Calculated properties

- VN (P-6m2), Sc migration by the vacancy mechanism, on V's site, paired with a vacancy of V: RPBE on r2SCAN geometries (remark: not checked against measurements; a structure wasn't relaxed in its final electronic state; activation energies built on it missed their lab check) migration barrier within the (001) plane 2.47 eV, upper bound on the migration barrier for three-dimensional diffusion 2.69 eV, energy of the highest solute–vacancy exchange transition state above the lowest-energy solute–vacancy pair 1.24 eV
- IrAl (Pm-3m), vacancy-assisted Os migration, starting from Os on Al's site and a vacancy of Al, whose lowest pair has Os moved to Ir's site: optB86b-vdW on r2SCAN geometries (remark: not checked against measurements; an upper bound; activation energies built on it missed their lab check) activation energy for migration in three dimensions 2.10 eV, energy of the highest solute–vacancy exchange transition state above the lowest-energy solute–vacancy pair 1.84 eV